| crystal | space group | system | functional | cleavage energy [J/m2] |
|---|---|---|---|---|
| calcium cadmium iodide Ca2CdI6 | C2/m, No. 12 | ultrathin sheet, 1L | r2SCAN+D3(BJ) | 0.17 |
| Lu2CAt2 | P-3m1 | sheet, 1 layer | HSE06+D3 | 0.23 |
| tungsten dichloride dioxide (WO2Cl2) | Cc, No. 9 | ultrathin sheet, 2 monolayers | r2SCAN+rVV10 | 0.19 |
| Ga2TeSe | Pnma | sheet, 2 layers | HSE06+D3 | 0.18 |
| Ta3CSe3 | R-3 | sheet, 1 layer | r2SCAN+D3(BJ) | 0.53 |
| FeCoPI | Pmm2, No. 25 | ultrathin sheet, 2 monolayers | rev-vdW-DF2 | 0.62 |
| BiSb5SeTe8 | Cm | sheet, 2 layers | rVV10 | 0.40 |
| vanadium sulfide V3S2 | I4/mmm, No. 139 | ultrathin sheet, 1L | r2SCAN+rVV10 | 0.52 |
| GaAlSeS | P3m1, No. 156 | ultrathin sheet, 1L | r2SCAN+D3(BJ) | 0.26 |
| tantalum nickel telluride TaNi2Te2 | Pnma, No. 62 | ultrathin sheet, 1L | r2SCAN+rVV10 | 0.37 |
| silver technetium bromide Ag2TcBr6 | R-3, No. 148 | ultrathin sheet, 1L | optB88-vdW | 0.40 |
| ordered Hf0.6Zr0.4Se2 | C2/m, No. 12 | ultrathin sheet, 1L | rVV10 | 0.40 |